Calculated properties

- substrate-free HfO2 film 8 cation layers thick, cut parallel to the (-101) plane of the monoclinic P21/c crystal, each surface carrying 5 added H2O per 35 Å²: r2SCAN+rVV10 (remark: not checked against measurements; some molecules are loosely bound and turn easily; sensitive to the arrangement of H) magnitude of the difference between its faces' vacuum levels 0.00 eV
- baddeleyite (ZrO2), Tc replacing Zr, spin magnetic moments of 2 and 1 μB in charge states -3 and -4, respectively, metastable in charge state -4: DD-r2SCAN (remark: one charge is never the lowest (negative U); the spin is unsure; from an extrapolated curve; such barriers missed their lab check, and real ones can be far lower) Marcus capture barrier (electron capture at charge -3) 0.23 eV